We ran PBEsol, quasi-harmonic to first order on La5Cu4P4O4Cl2 [I4/mmm] and found that its PBEsol mean coefficient of linear thermal expansion (CLTE) between 300 and 1000 K is 15.6 ppm/°C, its direction-averaged linear CTE at room temperature from PBEsol is 14.8 ppm/°C, its thermodynamic Gruneisen parameter γ_th from PBEsol at room temperature is 1.77 and its isochoric thermal pressure coefficient at room temperature calculated with the PBEsol functional is 3.87 MPa/K.

When EuNbN2 [R-3m] is calculated with PBEsol, quasi-harmonic to first order, the PBEsol mean coefficient of linear thermal expansion (CLTE) between 300 and 1000 K is 9.7 ppm/°C, the direction-averaged linear CTE at room temperature from PBEsol is 8.5 ppm/°C and the thermodynamic Gruneisen parameter γ_th from PBEsol at room temperature is 1.95.

When Sr2Pd2Pt2P3 [I-4m2] is calculated with PBEsol, quasi-harmonic to first order, the PBEsol mean coefficient of linear thermal expansion (CLTE) between 300 and 1000 K is 10.3 ppm/°C, the direction-averaged linear CTE at room temperature from PBEsol is 9.7 ppm/°C and the thermodynamic Gruneisen parameter γ_th from PBEsol at room temperature is 1.67.

When GdCo12B6 [R-3m] is calculated with PBEsol, quasi-harmonic to first order, the PBEsol mean coefficient of linear thermal expansion (CLTE) between 300 and 1000 K is 8.2 ppm/°C, the direction-averaged linear CTE at room temperature from PBEsol is 7.0 ppm/°C, the thermodynamic Gruneisen parameter γ_th from PBEsol at room temperature is 1.39 and the isochoric thermal pressure coefficient at room temperature calculated with the PBEsol functional is 4.89 MPa/K.

We ran PBEsol, quasi-harmonic to first order on Ti4MoC4N [R-3m] and found that its PBEsol mean coefficient of linear thermal expansion (CLTE) between 300 and 1000 K is 8.0 ppm/°C, its direction-averaged linear CTE at room temperature from PBEsol is 6.4 ppm/°C, its thermodynamic Gruneisen parameter γ_th from PBEsol at room temperature is 1.83 and its isochoric thermal pressure coefficient at room temperature calculated with the PBEsol functional is 5.52 MPa/K.

We ran PBEsol, quasi-harmonic to first order on Tb3InN [Pm-3m] and found that its PBEsol mean coefficient of linear thermal expansion (CLTE) between 300 and 1000 K is 9.1 ppm/°C, its direction-averaged linear CTE at room temperature from PBEsol is 8.4 ppm/°C, its thermodynamic Gruneisen parameter γ_th from PBEsol at room temperature is 1.34 and its isochoric thermal pressure coefficient at room temperature calculated with the PBEsol functional is 2.37 MPa/K.

When LaAcC4 [C2/m] is calculated with PBEsol, quasi-harmonic to first order, the PBEsol mean coefficient of linear thermal expansion (CLTE) between 300 and 1000 K is 10.7 ppm/°C, the direction-averaged linear CTE at room temperature from PBEsol is 9.8 ppm/°C and the thermodynamic Gruneisen parameter γ_th from PBEsol at room temperature is 1.42.

When Er2NiSn6 [Cmmm] is calculated with PBEsol, quasi-harmonic to first order, the PBEsol mean coefficient of linear thermal expansion (CLTE) between 300 and 1000 K is 14.7 ppm/°C, the direction-averaged linear CTE at room temperature from PBEsol is 14.3 ppm/°C, the thermodynamic Gruneisen parameter γ_th from PBEsol at room temperature is 1.76 and the isochoric thermal pressure coefficient at room temperature calculated with the PBEsol functional is 3.09 MPa/K.

We ran PBEsol, quasi-harmonic to first order on DyTl [Pm-3m] and found that its PBEsol mean coefficient of linear thermal expansion (CLTE) between 300 and 1000 K is 17.5 ppm/°C, its direction-averaged linear CTE at room temperature from PBEsol is 17.0 ppm/°C, its thermodynamic Gruneisen parameter γ_th from PBEsol at room temperature is 1.99 and its isochoric thermal pressure coefficient at room temperature calculated with the PBEsol functional is 3.20 MPa/K.

When B20 NiSi [P213] is calculated with PBEsol, quasi-harmonic to first order, the PBEsol mean coefficient of linear thermal expansion (CLTE) between 300 and 1000 K is 13.8 ppm/°C, the direction-averaged linear CTE at room temperature from PBEsol is 12.7 ppm/°C and the thermodynamic Gruneisen parameter γ_th from PBEsol at room temperature is 2.22. In the lab, NiSi (Pnma) shows a linear thermal expansion coefficient of 12 10⁻⁶/K (approximate average for polycrystalline thin film).

When Cu2ZnGa [P-3m1] is calculated with PBEsol, quasi-harmonic to first order, the PBEsol mean coefficient of linear thermal expansion (CLTE) between 300 and 1000 K is 16.7 ppm/°C, the direction-averaged linear CTE at room temperature from PBEsol is 16.1 ppm/°C, the thermodynamic Gruneisen parameter γ_th from PBEsol at room temperature is 1.96 and the isochoric thermal pressure coefficient at room temperature calculated with the PBEsol functional is 5.77 MPa/K.

We ran PBEsol, quasi-harmonic to first order on CaPr2Cu4P4 [P-3m1] and found that its PBEsol mean coefficient of linear thermal expansion (CLTE) between 300 and 1000 K is 12.1 ppm/°C, its direction-averaged linear CTE at room temperature from PBEsol is 11.5 ppm/°C, its thermodynamic Gruneisen parameter γ_th from PBEsol at room temperature is 1.54 and its isochoric thermal pressure coefficient at room temperature calculated with the PBEsol functional is 3.27 MPa/K.